Relaxed structures from a DFT study of Ca on Al's site in Ga3AlP4 (P-43m)

They can include metastable forms and reference structures, such as a clean host or a free molecule. Learned potentials proposed many of the starting structures, and made any amorphous part.

A periodic cell (Al5CaGa18P24, charge -1), relaxed in r2SCAN:
48
Lattice="-5.4595 -5.4595 5.4595 -5.4595 5.4595 5.4595 -5.4595 0 -10.9189" pbc="T T T"
P -6.793 1.329 -6.857
Al -5.434 0.008 -5.494
Ga -8.153 2.675 -5.488
Ca -10.925 -5.419 -5.447
Ga -8.147 -2.678 -5.434
P -6.772 -1.317 -4.093
P -9.557 1.362 -4.095
P -9.373 -3.909 -3.91
Ga -2.768 0.021 -2.781
Ga -10.895 -2.677 -2.689
Ga -5.455 -2.721 -2.723
Ga -13.624 -0.036 -2.742
Ga -8.191 0.004 -2.739
Ga -10.944 2.674 -2.683
P -4.082 -1.37 -1.375
P -6.822 1.374 -1.384
P -9.544 4.079 -1.37
P -6.8 -4.072 -1.319
P -9.559 -1.303 -1.321
P -12.299 1.329 -1.313
Al -5.449 0.01 -0.052
Ga -8.189 -2.696 -0.002
Ga -8.191 2.719 -0.003
Al -10.933 0.009 0.051
P -9.577 -4.07 1.317
P -6.822 -1.303 1.319
P -4.081 1.33 1.312
P -12.298 -1.373 1.371
P -9.557 1.374 1.38
P -6.837 4.075 1.364
Ga -10.925 -2.722 2.718
Ga -5.485 -2.679 2.684
Ga -8.19 0.004 2.736
Ga -2.761 -0.038 2.742
Ga -5.436 2.676 2.682
Ga -13.608 0.023 2.775
P -7.001 -3.915 3.907
P -3.956 3.917 3.95
P -4.119 -1.367 4.116
P -9.605 -1.32 4.091
P -6.824 1.362 4.092
Ga -8.228 -2.681 5.429
Al -10.944 0.005 5.494
Al -5.461 0 5.458
Ga -8.231 2.675 5.48
P -6.803 -1.365 6.801
P -9.586 1.329 6.853
P -6.977 3.905 6.976

A periodic cell (Al5CaGa18P24, charge +1, atomic moments summing to 1.1 μB), relaxed in r2SCAN:
48
Lattice="-5.4595 -5.4595 5.4595 -5.4595 5.4595 5.4595 -5.4595 0 -10.9189" pbc="T T T"
P -9.56 -1.375 -6.81
P -6.811 1.31 -6.827
Ga -8.125 -2.677 -5.46
Al -5.439 -0.019 -5.473
Ga -8.157 2.655 -5.432
P -6.79 -1.335 -4.066
P -9.564 1.348 -4.078
P -4.13 1.38 -4.12
P -12.31 4.046 -4.065
P -9.307 -3.854 -3.807
Ga -2.808 -0.06 -2.782
Ga -13.605 -0.01 -2.758
Ga -10.961 -2.684 -2.651
Ga -8.2 -0.004 -2.723
Ga -10.944 2.719 -2.728
Ga -5.476 2.722 -2.722
P -4.102 -1.396 -1.352
P -6.837 1.364 -1.368
P -9.555 4.059 -1.351
P -6.816 -4.077 -1.316
P -9.562 -1.325 -1.319
P -12.289 1.347 -1.347
Ga -8.206 -2.719 0.01
Al -10.938 0.01 0.041
Al -5.467 -0.005 -0.045
Ga -8.196 2.705 0.01
P -6.852 -1.32 1.339
P -4.1 1.308 1.341
P -12.294 -1.382 1.373
P -9.566 1.364 1.38
P -6.834 4.072 1.369
Ga -5.443 -2.663 2.667
Ga -8.21 0.004 2.748
Ga -2.725 -0.049 2.716
Ga -10.921 2.716 2.744
Ga -5.49 2.654 2.692
Ga -13.603 -0.056 2.808
P -7.133 -3.823 3.817
P -3.901 3.856 3.9
P -9.615 -1.328 4.095
P -6.838 1.345 4.105
Ca -5.315 -5.225 5.278
Al -5.447 0.006 5.448
Ga -8.283 -2.674 5.499
Al -10.944 0.006 5.499
Ga -8.182 2.715 5.491
P -6.797 -1.38 6.793
P -9.562 1.347 6.845

A periodic cell (Al5CaGa18P24, charge +3), relaxed in r2SCAN:
48
Lattice="-5.4595 -5.4595 5.4595 -5.4595 5.4595 5.4595 -5.4595 0 -10.9189" pbc="T T T"
P -6.821 1.352 -6.844
Ga -8.108 -2.718 -5.514
Al -5.449 -0.024 -5.508
Ga -8.22 2.736 -5.502
P -6.776 -1.353 -4.09
P -9.538 1.334 -4.124
P -9.238 -3.843 -3.812
Ga -2.776 -0.09 -2.827
Ga -8.173 -0.007 -2.768
Ga -5.462 2.7 -2.763
Ga -10.943 -2.676 -2.69
Ga -10.862 2.624 -2.696
P -6.804 -4.075 -1.363
P -4.092 -1.394 -1.385
P -9.518 -1.335 -1.357
P -6.81 1.343 -1.389
P -9.549 4.05 -1.37
P -12.285 1.281 -1.349
Ga -8.184 -2.735 -0.022
Al -10.902 -0.028 0.041
Al -5.438 -0.003 -0.045
Ga -8.173 2.676 -0.026
Ca -0.295 0.264 0.245
P -9.578 -4.087 1.3
P -12.28 -1.407 1.343
P -6.835 -1.339 1.312
P -4.089 1.344 1.348
P -6.83 4.041 1.337
P -9.539 1.353 1.351
Ga -5.402 -2.71 2.635
Ga -8.174 -0.01 2.715
Ga -10.905 2.698 2.705
Ga -5.434 2.735 2.736
Ga -13.595 -0.105 2.755
Ga -2.775 0.008 2.759
P -7.122 -3.826 3.736
P -9.596 -1.34 4.035
P -4.124 -1.406 4.117
P -6.812 1.34 4.064
P -4.115 4.099 4.098
Ga -8.262 -2.68 5.444
Al -10.967 -0.047 5.437
Ga -8.227 2.637 5.398
Al -5.48 0.006 5.462
P -6.825 -1.393 6.794
P -9.583 1.283 6.802
P -7.084 3.771 7.081
Ga -8.208 -0.056 8.197

A periodic cell (Al5CaGa18P24, atomic moments summing to 0.5 μB), relaxed in r2SCAN with forces of up to 0.14 eV/Å left:
48
Lattice="-5.4595 -5.4595 5.4595 -5.4595 5.4595 5.4595 -5.4595 0 -10.9189" pbc="T T T"
P -6.791 1.324 -6.856
Al -5.426 0.009 -5.468
Ga -8.165 -2.656 -5.431
Ga -8.128 2.636 -5.427
P -6.791 -1.307 -4.087
P -9.581 1.363 -4.085
P -9.396 -3.88 -3.885
Ga -10.931 -2.657 -2.677
Ga -5.474 -2.715 -2.72
Ga -8.203 0.009 -2.725
Ga -2.759 0.034 -2.747
Ga -10.972 2.718 -2.706
Ga -5.478 2.734 -2.732
P -4.093 -1.369 -1.381
P -6.837 1.377 -1.374
P -9.561 4.086 -1.369
P -6.807 -4.072 -1.316
P -9.571 -1.302 -1.315
P -12.311 1.357 -1.317
Ca -16.043 -0.074 -0.124
Al -5.472 -0.014 -0.053
Ga -8.203 -2.702 0.005
Al -10.935 0.026 0.044
Ga -8.209 2.721 -0.004
P -9.571 -4.065 1.344
P -6.84 -1.321 1.337
P -4.087 1.317 1.293
P -12.31 -1.352 1.374
P -9.573 1.386 1.386
P -6.857 4.097 1.352
Ga -5.533 2.63 2.621
Ga -5.511 -2.694 2.708
Ga -8.213 0.001 2.726
Ga -2.742 -0.032 2.708
Ga -13.627 0.025 2.791
P -3.775 3.717 3.72
P -6.915 -4.008 4.001
P -4.107 -1.363 4.09
P -9.594 -1.34 4.088
P -6.852 1.36 4.093
Ga -8.217 -2.714 5.415
Al -5.449 0.012 5.427
Al -10.93 -0.002 5.48
Ga -8.22 2.723 5.479
P -6.801 -1.368 6.774
P -9.591 1.361 6.836
P -6.893 4.01 6.877
Ga -8.127 0.043 8.115

A periodic cell (Al5CaGa18P24, charge +2, atomic moments summing to 1.6 μB), relaxed in r2SCAN:
48
Lattice="-5.4595 -5.4595 5.4595 -5.4595 5.4595 5.4595 -5.4595 0 -10.9189" pbc="T T T"
P -6.774 1.346 -6.842
Ga -8.153 -2.664 -5.463
Al -5.43 0.001 -5.45
Ga -8.11 2.675 -5.423
Ca -10.871 5.218 -5.434
P -6.802 -1.324 -4.083
P -9.552 1.381 -4.094
P -9.397 -3.914 -3.938
Ga -2.757 0.016 -2.76
Ga -10.925 -2.664 -2.703
Ga -5.466 -2.722 -2.736
Ga -8.181 0.019 -2.73
Ga -10.87 2.685 -2.651
P -9.545 -1.314 -1.35
P -4.106 -1.347 -1.384
P -6.824 1.384 -1.37
P -9.54 4.104 -1.352
P -6.817 -4.049 -1.341
P -12.294 1.352 -1.321
Ga -8.193 -2.694 0
Al -10.908 0.003 0.037
Al -5.477 -0.001 -0.035
Ga -8.191 2.719 -0.002
P -9.564 -4.053 1.342
P -4.09 1.353 1.314
P -12.281 -1.353 1.376
P -6.839 -1.321 1.353
P -9.561 1.387 1.369
P -6.849 4.111 1.351
P -1.664 -1.644 1.649
Ga -5.525 2.68 2.64
Ga -10.918 -2.725 2.733
Ga -5.467 -2.674 2.708
Ga -8.205 0.014 2.725
Ga -13.613 0.002 2.771
Ga -2.797 0.06 2.782
P -6.94 -3.958 3.979
P -4.125 -1.352 4.123
P -9.581 -1.327 4.081
P -6.834 1.377 4.088
Ga -8.22 -2.677 5.442
Al -10.951 -0.002 5.448
Ga -8.278 2.679 5.405
Al -5.463 0.041 5.458
P -6.803 -1.354 6.79
P -9.609 1.353 6.836
Ga -8.13 0.063 8.124
P -9.262 -1.652 9.243

A periodic cell (Al5CaGa18P24, charge +1, atomic moments summing to 1 μB), relaxed in r2SCAN:
48
Lattice="-5.4595 -5.4595 5.4595 -5.4595 5.4595 5.4595 -5.4595 0 -10.9189" pbc="T T T"
P -9.602 -1.363 -6.768
P -6.778 1.354 -6.839
Ga -8.165 -2.665 -5.423
Al -10.934 0.037 -5.434
Al -5.429 0.017 -5.442
Ga -8.113 2.688 -5.42
Ca -10.889 5.161 -5.292
P -12.265 -1.365 -4.107
P -6.795 -1.31 -4.079
P -9.552 1.384 -4.077
P -9.421 -3.946 -3.953
Ga -13.592 0.054 -2.772
Ga -10.893 -2.668 -2.697
Ga -5.466 -2.706 -2.719
Ga -8.178 0.019 -2.71
Ga -2.745 0.051 -2.737
Ga -10.869 2.672 -2.618
P -4.106 -1.332 -1.371
P -6.821 1.389 -1.358
P -6.796 -4.054 -1.316
P -9.549 -1.306 -1.324
P -12.301 1.353 -1.29
P -9.535 4.119 -1.349
Ga -8.192 -2.698 0.012
Al -5.484 -0.001 -0.005
Ga -8.192 2.727 0.012
Al -10.909 0.009 0.061
P -4.091 1.359 1.324
P -9.559 -4.058 1.356
P -12.288 -1.345 1.4
P -6.835 -1.335 1.372
P -9.561 1.395 1.39
P -6.854 4.116 1.363
P -1.722 -1.695 1.719
Ga -10.914 -2.72 2.742
Ga -5.506 -2.707 2.747
Ga -8.205 0.013 2.732
Ga -5.51 2.699 2.66
Ga -13.604 0.048 2.786
Ga -2.825 0.067 2.815
P -6.873 -4.05 4.062
P -9.57 -1.335 4.099
P -6.834 1.378 4.102
Ga -8.193 -2.702 5.424
Ga -8.294 2.675 5.412
Al -10.934 -0.009 5.472
P -9.609 1.349 6.859
P -9.297 -1.612 9.295

A periodic cell (Al11CaGa36P48, charge -1), relaxed in r2SCAN:
96
Lattice="5.4595 10.9189 5.4595 5.4595 5.4595 -10.9189 -5.4595 10.9189 -5.4595" pbc="T T T"
P 1.363 15.011 -12.291
Ga 2.724 13.642 -10.926
Al -0.006 16.363 -10.923
Ga 2.733 19.11 -10.914
Ca 5.475 27.257 -10.899
P 4.092 9.546 -9.556
P 1.366 12.276 -9.56
P -1.369 14.999 -9.555
P 4.095 14.998 -9.559
P 1.362 17.735 -9.564
P 4.092 20.479 -9.55
Ga 2.731 10.908 -8.194
Ga -0.004 13.626 -8.192
Ga 5.464 13.638 -8.185
Ga 2.735 16.37 -8.201
Ga -0.002 19.094 -8.191
Ga 5.458 19.101 -8.197
Ga 2.72 21.828 -8.178
Ga 5.485 8.228 -8.147
Ga 5.43 24.52 -8.145
P 4.099 6.814 -6.833
P 1.365 9.539 -6.83
P 6.826 9.595 -6.78
P -1.37 12.274 -6.821
P 4.09 12.274 -6.824
P 1.375 14.99 -6.85
P 6.828 15.002 -6.827
P 4.104 17.727 -6.833
P 1.36 20.455 -6.821
P 6.797 20.501 -6.846
P 4.079 23.162 -6.78
Ga 2.728 8.165 -5.466
Al -0.003 10.904 -5.466
Ga 2.727 13.635 -5.459
Al 0.027 16.362 -5.494
Al 5.467 16.363 -5.46
Ga 2.747 19.096 -5.467
Ga 8.156 19.137 -5.49
Al 5.467 21.826 -5.463
Al 5.424 10.904 -5.434
Ga 8.14 13.593 -5.432
Ga -2.687 13.687 -5.435
P 1.36 6.817 -4.095
P 4.07 9.53 -4.087
P -1.372 9.552 -4.099
P 6.771 12.239 -4.076
P 1.357 12.272 -4.097
P 4.099 14.996 -4.099
P -1.32 15.053 -4.092
P 1.385 17.7 -4.148
P 6.836 17.729 -4.106
P 4.139 20.453 -4.129
P -3.931 12.454 -3.932
P 9.376 14.832 -3.925
Ga 0.029 19.054 -2.778
Ga 2.772 21.801 -2.77
Ga 2.726 5.448 -2.73
Ga -0.009 8.182 -2.737
Ga -2.694 10.941 -2.695
Ga 2.721 10.909 -2.723
Ga 0.005 13.647 -2.727
Ga 5.453 13.637 -2.713
Ga 8.147 16.341 -2.688
Ga -2.721 16.381 -2.722
Ga 2.74 16.368 -2.74
Ga 5.471 19.087 -2.744
P 1.533 20.294 -1.54
P 1.365 4.086 -1.369
P -1.365 6.815 -1.365
P 4.095 6.812 -1.368
P 1.358 9.537 -1.368
P 4.088 12.269 -1.356
P 1.367 15.019 -1.369
P -1.361 17.747 -1.362
P 4.138 17.704 -1.383
P -1.332 12.286 -1.332
P 6.79 14.994 -1.319
Al -0.001 5.444 -0.002
Ga 2.734 8.18 0.001
Al 0.001 10.903 0
Al 5.459 10.903 0.008
Ga 2.722 13.643 -0.003
Ga 8.174 13.626 0.012
Al 0 16.378 0
Al 5.455 16.369 0.007
Ga 2.773 19.06 -0.03
P 1.336 12.278 1.334
P 4.073 15.042 1.336
P 1.363 6.814 1.36
P 4.093 9.542 1.368
P 6.814 12.269 1.376
P 1.358 17.751 1.358
Ga 2.701 10.934 2.701
Ga 5.43 13.679 2.695
Ga 2.72 16.383 2.72
P 3.95 12.426 3.948

A periodic cell (Al11CaGa36P48, charge +1, atomic moments summing to 1.1 μB), relaxed in r2SCAN:
96
Lattice="5.4595 10.9189 5.4595 5.4595 5.4595 -10.9189 -5.4595 10.9189 -5.4595" pbc="T T T"
P 1.619 18.034 -14.751
Ga 2.788 16.379 -13.589
P 1.36 15.014 -12.291
Al 0.025 10.921 -10.934
Ga 2.731 13.647 -10.925
Al -0.004 16.384 -10.928
Ga 2.729 19.116 -10.918
P 4.082 9.568 -9.569
P 1.367 12.285 -9.565
P -1.37 15.017 -9.567
P 4.091 15.013 -9.563
P 1.359 17.749 -9.568
P 4.093 20.484 -9.559
Ga 0.013 8.195 -8.205
Ga 2.728 10.925 -8.195
Ga -0.002 13.647 -8.21
Ga 5.456 13.649 -8.198
Ga 2.729 16.383 -8.204
Ga 5.461 19.113 -8.201
Ga 2.722 21.838 -8.195
Ga 5.439 24.536 -8.156
Ga 5.418 8.268 -8.135
P 1.371 15.001 -6.856
P 4.084 6.828 -6.829
P 1.362 9.562 -6.834
P 6.829 9.603 -6.787
P -1.37 12.289 -6.84
P 4.09 12.288 -6.831
P 6.818 15.021 -6.844
P 4.099 17.743 -6.842
P 1.356 20.47 -6.837
P 6.819 20.487 -6.847
P 4.078 23.169 -6.794
Ga 2.72 8.194 -5.465
Al -0.003 10.924 -5.473
Ga 2.724 13.647 -5.468
Ga 8.136 13.626 -5.479
Ga -2.683 13.726 -5.502
Al 0.016 16.377 -5.514
Al 5.46 16.38 -5.471
Ga 2.736 19.114 -5.486
Ga 8.187 19.121 -5.504
Al 0.009 5.454 -5.446
Al 5.421 10.926 -5.445
Ca -5.212 10.821 -5.334
P 1.384 17.709 -4.156
P 1.36 6.834 -4.102
P 4.073 9.549 -4.094
P -1.372 9.559 -4.109
P 1.359 12.283 -4.105
P 6.789 12.262 -4.09
P 4.093 15.013 -4.112
P -1.326 15.058 -4.097
P 6.825 17.754 -4.118
P 4.131 20.461 -4.141
P 9.366 14.854 -3.936
Ga -0.025 19.056 -2.817
Ga 2.773 21.865 -2.811
Ga 2.727 5.468 -2.745
Ga -0.006 8.19 -2.736
Ga 5.452 8.189 -2.741
Ga 2.725 10.923 -2.731
Ga 0.008 13.654 -2.74
Ga 5.452 13.657 -2.737
Ga 2.734 16.376 -2.745
Ga 8.138 16.4 -2.709
P 1.596 20.234 -1.639
P 1.356 4.11 -1.389
P -1.369 6.825 -1.375
P 4.089 6.827 -1.378
P 1.359 9.553 -1.377
P 4.091 12.289 -1.373
P 1.368 15.022 -1.376
P -1.373 17.75 -1.376
P 4.149 17.702 -1.394
P -1.317 12.3 -1.325
P 6.801 15.004 -1.348
Al 0 5.465 -0.007
Ga 2.731 8.196 -0.01
Al 0.02 10.908 0.015
Al 5.458 10.921 -0.015
Ga 2.726 13.651 -0.008
Ga 8.183 13.651 -0.003
Al -0.006 16.382 -0.017
Ga 2.786 19.052 -0.019
P 4.087 9.565 1.349
P 4.08 15.031 1.343
P 1.362 6.832 1.351
P 1.362 12.289 1.352
P 6.807 12.295 1.352
P 1.354 17.755 1.352
Ga 2.722 5.471 2.717
Ga 2.733 10.959 2.726
Ga 5.417 13.668 2.713
Ga 2.725 16.387 2.715
P 4.061 12.332 4.049

A periodic cell (Al11CaGa36P48, atomic moments summing to 0.5 μB), relaxed in r2SCAN:
96
Lattice="5.4595 10.9189 5.4595 5.4595 5.4595 -10.9189 -5.4595 10.9189 -5.4595" pbc="T T T"
P 1.487 17.9 -14.864
Ga 2.752 16.419 -13.603
P 1.364 15.017 -12.284
P 4.094 23.206 -12.273
Al 0.035 10.926 -10.933
Ga -2.727 13.644 -10.913
Ga 2.731 13.655 -10.921
Al 0 16.375 -10.918
Ga 2.734 19.114 -10.914
P 4.099 9.558 -9.554
P 1.373 12.29 -9.553
P 4.101 15.01 -9.553
P 1.366 17.744 -9.559
P 4.098 20.481 -9.552
P 6.822 23.207 -9.554
P -1.367 15.014 -9.548
Ga -2.65 10.962 -8.271
Ga 2.71 5.453 -8.163
Ga 0.024 8.185 -8.196
Ga 2.736 10.915 -8.194
Ga 8.189 10.924 -8.182
Ga -0.003 13.641 -8.192
Ga 5.467 13.65 -8.183
Ga 2.737 16.378 -8.199
Ga 8.177 16.411 -8.191
Ga 0.001 19.103 -8.192
Ga 5.467 19.111 -8.195
Ga 2.731 21.836 -8.185
Ga 5.43 24.546 -8.153
Ga 5.466 8.234 -8.142
P 4.1 6.823 -6.823
P 1.37 9.554 -6.825
P 6.828 9.594 -6.783
P -1.367 12.293 -6.805
P 4.097 12.28 -6.828
P 1.378 14.999 -6.848
P 6.832 15.014 -6.823
P 4.11 17.736 -6.836
P 1.367 20.468 -6.828
P 6.825 20.482 -6.834
P 4.09 23.173 -6.79
Ga 2.733 8.179 -5.462
Al 0.005 10.913 -5.462
Ga 2.729 13.636 -5.466
Al 0.017 16.362 -5.498
Al 5.468 16.373 -5.458
Ga 2.748 19.107 -5.483
Ga 8.191 19.118 -5.473
Al 0.025 5.441 -5.443
Ga -2.637 8.106 -5.439
Al 5.438 10.919 -5.436
Ga 8.154 13.627 -5.423
Ga -2.708 13.7 -5.42
P 1.402 17.698 -4.157
P 1.365 6.831 -4.091
P 4.081 9.543 -4.089
P -1.368 9.57 -4.088
P 1.36 12.284 -4.095
P 6.791 12.258 -4.077
P 4.101 14.996 -4.106
P -1.323 15.056 -4.088
P 6.833 17.742 -4.102
P 4.149 20.457 -4.14
P 9.433 14.903 -3.973
Ga -0.035 19.024 -2.82
Ga -2.724 5.463 -2.73
Ga 2.727 5.46 -2.725
Ga -0.002 8.189 -2.727
Ga 2.727 10.915 -2.729
Ga 5.457 13.644 -2.719
Ga 0.005 13.653 -2.726
Ga 2.745 16.358 -2.741
P 1.716 20.119 -1.731
P 1.365 4.094 -1.369
P -1.363 6.826 -1.362
P 4.099 6.824 -1.367
P 1.363 9.552 -1.366
P 4.091 12.277 -1.361
P 1.375 15.019 -1.367
P 4.161 17.687 -1.391
P -1.327 12.292 -1.33
P 6.813 14.999 -1.344
Ca 0.241 21.648 -0.1
Al 0.005 5.455 0
Ga 2.727 8.182 -0.003
Al 0.012 10.913 0.01
Al 5.462 10.909 -0.005
Ga 2.732 13.647 0
Al 0.008 16.376 -0.003
P 1.354 12.286 1.347
P 4.087 15.035 1.345
P 1.364 6.823 1.365
P 4.085 9.557 1.358
P 6.81 12.289 1.359
Ga 5.423 13.671 2.722
P 4.027 12.357 4.025

A periodic cell (Al5CaGa18P24, charge +1, net moment 2 μB), relaxed in HSE06:
48
Lattice="-5.4595 -5.4595 5.4595 -5.4595 5.4595 5.4595 -5.4595 0 -10.9189" pbc="T T T"
P -9.573 -1.378 -6.804
P -6.832 1.31 -6.831
Ga -8.091 -2.674 -5.513
Al -5.443 -0.011 -5.49
Ga -8.189 2.688 -5.475
P -6.786 -1.339 -4.08
P -9.564 1.351 -4.099
P -4.124 1.369 -4.124
P -9.227 -3.798 -3.757
Ga -2.812 -0.095 -2.808
Ga -13.623 -0.054 -2.739
Ga -8.203 0.004 -2.741
Ga -10.944 2.702 -2.738
Ga -5.477 2.715 -2.727
Ga -10.977 -2.678 -2.636
P -12.272 1.315 -1.357
P -6.834 1.349 -1.375
P -9.566 4.046 -1.356
P -6.809 -4.089 -1.326
P -4.098 -1.405 -1.35
P -9.551 -1.328 -1.325
Ga -8.198 -2.729 0.004
Al -10.926 0.003 0.049
Al -5.455 -0.003 -0.044
Ga -8.195 2.693 0.003
P -6.837 -1.333 1.333
P -12.287 -1.398 1.357
P -4.105 1.309 1.355
P -9.555 1.354 1.387
P -6.824 4.05 1.362
Ga -5.401 -2.675 2.638
Ga -2.735 -0.062 2.716
Ga -8.189 0.001 2.748
Ga -10.917 2.713 2.738
Ga -5.449 2.687 2.724
Ga -13.578 -0.094 2.816
P -7.163 -3.794 3.76
P -4.014 3.992 4.012
P -9.608 -1.334 4.086
P -6.825 1.352 4.102
Ca -5.414 -5.105 5.407
Ga -8.296 -2.674 5.509
Al -10.946 -0.008 5.494
Al -5.459 0.001 5.455
Ga -8.178 2.704 5.487
P -6.799 -1.389 6.792
P -9.548 1.315 6.828
P -6.855 4.039 6.857

A periodic cell (Al5CaGa18P24, net moment 1 μB), relaxed in HSE06:
48
Lattice="-5.4595 -5.4595 5.4595 -5.4595 5.4595 5.4595 -5.4595 0 -10.9189" pbc="T T T"
P -6.79 1.322 -6.86
Al -5.43 0.009 -5.467
Ga -8.167 -2.661 -5.416
Ga -8.108 2.628 -5.406
P -6.789 -1.305 -4.085
P -9.583 1.366 -4.078
P -9.435 -3.94 -3.95
Ga -2.766 0.042 -2.751
Ga -10.903 -2.679 -2.69
Ga -5.469 -2.71 -2.718
Ga -8.199 0.011 -2.723
Ga -10.969 2.717 -2.694
P -4.089 -1.36 -1.375
P -6.836 1.387 -1.376
P -9.56 4.096 -1.373
P -6.802 -4.072 -1.317
P -9.567 -1.309 -1.322
P -12.301 1.356 -1.303
Ca -16.13 -0.124 -0.162
Al -5.472 0.002 -0.055
Ga -8.193 -2.698 0.003
Al -10.929 0.015 0.044
Ga -8.214 2.73 -0.008
P -9.575 -4.06 1.336
P -6.833 -1.306 1.333
P -4.081 1.323 1.303
P -12.306 -1.344 1.384
P -9.573 1.386 1.381
P -6.861 4.103 1.356
Ga -5.543 2.627 2.622
Ga -10.931 -2.717 2.727
Ga -5.507 -2.678 2.708
Ga -8.211 0.007 2.726
Ga -2.744 -0.039 2.716
Ga -13.632 0.046 2.785
P -3.743 3.703 3.71
P -6.918 -3.996 3.993
P -4.107 -1.363 4.101
P -9.592 -1.332 4.093
P -6.852 1.36 4.108
Ga -8.212 -2.707 5.418
Al -5.446 0.011 5.436
Al -10.935 0 5.481
Ga -8.23 2.719 5.486
P -6.793 -1.372 6.783
P -9.602 1.357 6.842
P -6.901 3.997 6.888
Ga -8.108 0.062 8.109

A periodic cell (Al5CaGa18P24, charge -1), relaxed in HSE06:
48
Lattice="-5.4595 -5.4595 5.4595 -5.4595 5.4595 5.4595 -5.4595 0 -10.9189" pbc="T T T"
P -6.792 1.319 -6.856
Al -5.427 0.003 -5.499
Ga -8.152 2.677 -5.495
Ca -10.925 -5.417 -5.45
Ga -8.144 -2.681 -5.438
P -6.774 -1.31 -4.1
P -9.553 1.368 -4.096
P -12.425 3.92 -3.95
P -9.384 -3.914 -3.923
Ga -2.767 0.028 -2.775
Ga -10.899 -2.68 -2.688
Ga -5.461 -2.714 -2.721
Ga -13.616 -0.038 -2.745
Ga -8.193 0.005 -2.738
Ga -10.949 2.669 -2.685
P -4.073 -1.376 -1.375
P -6.824 1.382 -1.39
P -9.543 4.073 -1.38
P -6.799 -4.074 -1.318
P -9.564 -1.302 -1.319
P -12.291 1.315 -1.304
Al -5.452 0.007 -0.067
Ga -8.189 -2.697 -0.002
Ga -8.19 2.724 -0.002
Al -10.927 0.005 0.066
P -9.579 -4.073 1.315
P -6.815 -1.301 1.314
P -4.087 1.317 1.304
P -12.307 -1.375 1.374
P -9.556 1.382 1.387
P -6.839 4.074 1.378
Ga -10.919 -2.715 2.718
Ga -5.479 -2.678 2.683
Ga -8.186 0.005 2.733
Ga -2.767 -0.041 2.744
Ga -5.431 2.673 2.683
Ga -13.613 0.027 2.773
P -6.987 -3.918 3.919
P -3.965 3.932 3.955
P -4.126 -1.364 4.127
P -9.603 -1.311 4.095
P -6.826 1.368 4.092
Ga -8.233 -2.685 5.43
Al -10.954 -0.001 5.496
Al -5.463 0.01 5.461
Ga -8.23 2.672 5.49
P -6.798 -1.368 6.792
P -9.592 1.316 6.853

A periodic cell (Al5CaGa18P24, net moment 1 μB), relaxed in HSE06:
48
Lattice="-5.4595 -5.4595 5.4595 -5.4595 5.4595 5.4595 -5.4595 0 -10.9189" pbc="T T T"
Ga -8.177 -0.056 -8.157
P -9.453 3.974 -6.897
P -9.548 -1.373 -6.77
P -6.787 1.33 -6.827
Al -5.433 -0.018 -5.485
Ga -8.161 2.683 -5.468
Ga -8.135 -2.724 -5.409
Al -10.907 0.004 -5.447
P -12.233 -1.376 -4.096
P -6.771 -1.336 -4.083
P -9.541 1.352 -4.08
P -9.438 -4 -3.978
P -12.354 3.967 -3.986
Ga -2.805 -0.074 -2.814
Ga -10.869 -2.72 -2.683
Ga -13.603 -0.053 -2.706
Ga -8.181 -0.011 -2.73
Ga -10.922 2.679 -2.69
Ga -5.47 2.734 -2.73
P -6.816 1.363 -1.372
P -9.532 4.066 -1.361
P -6.808 -4.09 -1.331
P -4.075 -1.401 -1.343
P -9.552 -1.321 -1.321
P -12.271 1.323 -1.312
Ga -8.182 -2.711 -0.01
Al -5.442 0.005 -0.048
Ga -8.184 2.709 0.005
Al -10.921 -0.008 0.058
P -9.574 -4.071 1.328
P -6.819 -1.318 1.331
P -4.075 1.3 1.346
P -12.295 -1.382 1.381
P -9.547 1.366 1.388
P -6.804 4.051 1.376
Ga -5.376 -2.645 2.652
Ga -8.178 0.013 2.746
Ga -10.915 2.722 2.743
Ga -5.406 2.676 2.726
Ga -13.63 0.002 2.759
P -7.196 -3.716 3.712
P -9.599 -1.317 4.096
P -6.809 1.356 4.105
Ca -5.639 -5.266 5.289
Ga -8.273 -2.64 5.525
Al -10.953 0.009 5.494
Ga -8.184 2.675 5.51
P -9.555 1.301 6.851

A periodic cell (Al5CaGa18P24, charge +2, net moment 3 μB), relaxed in HSE06:
48
Lattice="-5.4595 -5.4595 5.4595 -5.4595 5.4595 5.4595 -5.4595 0 -10.9189" pbc="T T T"
P -6.777 1.343 -6.84
Ga -8.145 -2.66 -5.471
Al -5.426 0.003 -5.453
Ga -8.108 2.673 -5.417
Ca -10.875 5.236 -5.425
P -6.8 -1.318 -4.086
P -9.552 1.371 -4.099
P -9.393 -3.901 -3.932
Ga -2.757 0.013 -2.76
Ga -10.932 -2.657 -2.693
Ga -5.467 -2.72 -2.741
Ga -8.181 0.017 -2.727
Ga -10.861 2.677 -2.651
P -4.109 -1.347 -1.386
P -6.825 1.385 -1.372
P -9.54 4.106 -1.355
P -6.814 -4.053 -1.344
P -9.545 -1.315 -1.343
P -12.292 1.348 -1.324
Ga -8.191 -2.7 0.001
Al -10.907 0.006 0.039
Al -5.479 0.002 -0.04
Ga -8.192 2.721 -0.002
P -9.566 -4.057 1.344
P -6.836 -1.321 1.346
P -4.094 1.351 1.315
P -6.849 4.111 1.35
P -12.277 -1.352 1.376
P -9.559 1.386 1.37
P -1.661 -1.644 1.652
Ga -5.529 2.679 2.641
Ga -10.916 -2.723 2.735
Ga -5.469 -2.676 2.703
Ga -8.204 0.011 2.722
Ga -13.611 -0.003 2.769
Ga -2.804 0.062 2.787
P -6.937 -3.961 3.985
P -4.128 -1.358 4.122
P -9.583 -1.322 4.083
P -6.833 1.37 4.089
Ga -8.227 -2.678 5.443
Ga -8.276 2.68 5.398
Al -10.952 -0.001 5.452
Al -5.464 0.035 5.457
P -6.805 -1.358 6.786
P -9.607 1.356 6.832
Ga -8.128 0.064 8.118
P -9.268 -1.647 9.252
